free-standing (001) slab of monoclinic (P21/c) HfO2 with 6 cation layers, 1 O replaced by NH on each surface per 26 Å² cell | r2SCAN+rVV10 (remark: not checked against measurements) | mean surface M–(μ_2-NH) distance: 2.11 Å | average net charge from Bader analysis of surface NH attached to 2 metal centers: -1.17 e | average bond length d_avg of surface O coordinated to 2 metal atoms: 2.02 Å | avg. Bader charge of surface O (CN = 2): -1.29 e | average bond length d_avg of surface O coordinated to 3 metal atoms: 2.04 Å | avg. Bader charge of surface O (CN = 3): -1.28 e